Simulation summary

According to DFT-PBE, the (110) surface of W2GeSi3 (space group P4mm) (6.9 Å film) (remark: doubtful) has a density of states within about 0.2 eV of the Fermi level of 0.637 states/eV per atom.
According to DFT-PBE, orthorhombic IrPtO4 (space group Cmmm) has a density of states within about 0.2 eV of the Fermi level of 0.696 states/eV per atom.
At the DFT-PBE level, the (010) surface of Ti2PtNiSi2 (space group P21/m) (5.6 Å film) shows a density of states within about 0.2 eV of the Fermi level of 1.004 states/eV per atom.
According to LDA (VWN), the (11-20) facet of rhombohedral RhCo (space group R-3m) (film thickness 7.9 Å) has a density of states within about 0.2 eV of the Fermi level of 1.601 states/eV per atom, a spin polarisation near the Fermi level of -24.04 % and a largest spin moment on one atom of 1.934 μB.
At the DFT-PBE level, tetragonal ordered Hf0.5Zr0.5C (space group P4/mmm) shows a density of states within about 0.2 eV of the Fermi level of 0.136 states/eV per atom.
At the PBEsol+D3 level, fluorite-type Al2Cu shows a density of states within about 0.2 eV of the Fermi level of 0.280 states/eV per atom and a mean Fermi velocity of 11.46 10⁵ m/s.
At the DFT-r2SCAN level, a 2D sheet of 4H-niobium(IV) selenide (space group P-6m2) (1 ML) shows a density of states within about 0.2 eV of the Fermi level of 0.866 states/eV per atom.
At the vdW-DF-C09 level, the (11-20) surface of HfTiC (space group R3m) (6.3 Å film) shows a density of states within about 0.2 eV of the Fermi level of 0.940 states/eV per atom.
According to DFT-PBE, a (010) film of TaW (about 12 Å thick ({110} on the underlying cubic axes), with Mo for the outermost Ta) has a density of states within about 0.2 eV of the Fermi level of 0.683 states/eV per atom.
At the DFT-PBEsol level, the (110) facet of monoclinic SrHf5 (space group P2/m) (film thickness 5.6 Å) shows a density of states within about 0.2 eV of the Fermi level of 1.201 states/eV per atom.
According to DFT-PBEsol, the (001) facet of monoclinic PdNiSi2 (space group P21) (film thickness 9.3 Å) has a density of states within about 0.2 eV of the Fermi level of 0.336 states/eV per atom.
According to vdW-DF-cx, the (100) facet of tetragonal TiVO4 (space group P-421m) (film thickness 4.6 Å) has a density of states within about 0.2 eV of the Fermi level of 0.368 states/eV per atom, a spin polarisation near the Fermi level of 94.85 % and a largest spin moment on one atom of 0.837 μB.
According to DFT (LDA), a sheet of SbP (space group Aem2) (2 layers) has a density of states within about 0.2 eV of the Fermi level of 0.082 states/eV per atom.
According to DFT-PBEsol, the (100) facet of monoclinic In2Al5 (space group C2/m) (film thickness 4.5 Å) (remark: doubtful) has a density of states within about 0.2 eV of the Fermi level of 0.538 states/eV per atom.
According to RPBE, a (100) film of W2MoSi6 (about 12 Å thick ({112} on the underlying tetragonal axes), with Al for the outermost Si) has a density of states within about 0.2 eV of the Fermi level of 0.548 states/eV per atom.
According to DFT-PBEsol, a (101)-oriented film of NiFe (roughly 10 Å in thickness, a {111} face of the cubic parent, outermost iron substituted with ruthenium) has a density of states within about 0.2 eV of the Fermi level of 1.089 states/eV per atom, a spin polarisation near the Fermi level of -18.06 % and a largest spin moment on one atom of 2.755 μB.
At the PW91 level, orthorhombic titanium monosilicide (TiSi) (space group Cmmm) shows a density of states within about 0.2 eV of the Fermi level of 0.572 states/eV per atom and a mean Fermi velocity of 4.652 10⁵ m/s.
At the DFT-PBEsol level, the (001) facet of rocksalt scandium monobismuthide (space group Fm-3m) (film thickness 12.0 Å) shows a density of states within about 0.2 eV of the Fermi level of 0.205 states/eV per atom.
At the r2SCAN+D3(BJ) level, monoclinic HfVS4 (space group C2/m) shows a density of states within about 0.2 eV of the Fermi level of 0.321 states/eV per atom, a spin polarisation near the Fermi level of 88.80 % and a largest spin moment on one atom of 1.129 μB.
At the DFT-PBE level, the (100) surface of rutile VO2 (space group P42/mnm) (13.7 Å film) shows a density of states within about 0.2 eV of the Fermi level of 0.456 states/eV per atom, a spin polarisation near the Fermi level of 96.82 % and a largest spin moment on one atom of 0.993 μB.
At the PBE+D3(BJ) level, a 2D sheet of rhombohedral AuBiAsCl (space group R3m) (1 ML) shows a density of states within about 0.2 eV of the Fermi level of 0.596 states/eV per atom.
At the DFT-PBEsol level, the (100) surface of PdPb2Sn2 (space group P2/c) (12.0 Å film) (remark: doubtful) shows a density of states within about 0.2 eV of the Fermi level of 0.464 states/eV per atom.
According to RPBE, the (11-20) facet of AlB2-type zirconium boride (film thickness 4.7 Å) (remark: doubtful: the k-mesh, or the interpolation on it, may be too coarse) has a density of states within about 0.2 eV of the Fermi level of 0.342 states/eV per atom.
According to DFT-r2SCAN, the (11-20) facet of rhombohedral GeSi3C3Sn (space group R3m) (film thickness 5.0 Å) has a density of states within about 0.2 eV of the Fermi level of 0.273 states/eV per atom.
At the rev-vdW-DF2 level, a sheet of 1T-TiSe2 (space group P-3m1) (2 layers) shows a density of states within about 0.2 eV of the Fermi level of 0.312 states/eV per atom.
According to DFT-r2SCAN, the (010) facet of orthorhombic molybdenum nickel boride (Mo2NiB2) (space group Immm) (film thickness 9.0 Å) has a density of states within about 0.2 eV of the Fermi level of 0.433 states/eV per atom.
According to DFT-PBE, a (001)-oriented film of titanium(IV) carbide (TiC) (roughly 9 Å in thickness, outermost Ti sites occupied by Zr) has a density of states within about 0.2 eV of the Fermi level of 0.211 states/eV per atom.
According to DFT-r2SCAN, the (100) facet of tetragonal Ba2TiMnSb4 (space group I-4m2) (film thickness 11.1 Å) (remark: doubtful) has a density of states within about 0.2 eV of the Fermi level of 0.449 states/eV per atom, a spin polarisation near the Fermi level of -55.52 % and a largest spin moment on one atom of 4.035 μB.
At the DFT-PBEsol level, the (0001) surface of hcp Cu (space group P63/mmc) (4.1 Å film) shows a density of states within about 0.2 eV of the Fermi level of 0.360 states/eV per atom.
At the RPBE level, hexagonal vanadium(III) nitride (VN) (space group P63/mmc) shows a density of states within about 0.2 eV of the Fermi level of 0.531 states/eV per atom and a mean Fermi velocity of 2.600 10⁵ m/s.
According to DFT (LDA), orthorhombic CrCoCu (space group Imm2) has a density of states within about 0.2 eV of the Fermi level of 0.972 states/eV per atom and a mean Fermi velocity of 2.436 10⁵ m/s.
At the rev-vdW-DF2 level, a sheet of Fe2AsI (space group P4mm) (3 layers) shows a density of states within about 0.2 eV of the Fermi level of 0.650 states/eV per atom, a spin polarisation near the Fermi level of 1.32 % and a largest spin moment on one atom of 2.361 μB.